Simulation summary

r2SCAN+rVV10 predicts that the (31-1) surface of SbS2 (space group C2/m) (ending in S over Sb) has a change in distance of the outermost S atoms from the slab midplane on relaxation of -0.03 Å.